Computed values

reaction Ru(acac)2(CO)2* → Ru(acac)2(CO)* + CO* on Al-terminated RuAl(100) precovered with 22.3 Ru per nm², 1.61 nm² cell, acac: acetylacetonate | harmonic transition-state theory on rev-vdW-DF2 (remark: this method missed its lab check on clean surfaces' barriers; the program warned about an electronic state; the search may have missed a lower arrangement of the layer; may be too fast, as any rise to the separated fragments isn't counted) | log10 of the forward rate coefficient in s⁻¹ at 200 °C: 1.3 | log10 of the forward rate coefficient in s⁻¹ at 300 °C: 3.5 | log10 of the forward rate coefficient in s⁻¹ at 400 °C: 5.1 | reactive sticking coefficient at 300 °C (log10): 0.0
NH2 on the bare ruthenium (10-10) surface, undissociated, 1.09 molecules/nm² | RPBE (remark: the same calculation in r2SCAN+rVV10 missed its lab check) | ΔE_ads (negative means binding): -3.06 eV
the aqueous cleavage of the Si-C bond of Si(OSiH3)2(OH)-CH3 (a cluster model of a low-k organosilicate) by water (helped by ethylenediamine), 3 further explicit waters, etchant at 1 mol/L, associative path | LC-ωPBE-D3(BJ)/SMD//B3LYP-D4 (remark: this method missed its lab check) | Gibbs free energy barrier at 25 °C (largest rise from the reactants or any preceding minimum): 160.1 kJ mol⁻¹ | log10(k_Eyring/s⁻¹) per bond at 25 °C with 1 mol/L etchant: -15.3
Se-doped GaP (F-43m, 6.25% of P sites substituted, 1.5×10²¹ cm⁻³), neutral dopants on a regular lattice, r2SCAN cell of the dopant-free crystal | DFT-r2SCAN (remark: the same calculation in HSE06 missed its lab check) | spin-orbit-induced relative change in m*_opt of the undoped host at equivalent rigid-band electron doping: 0.0 %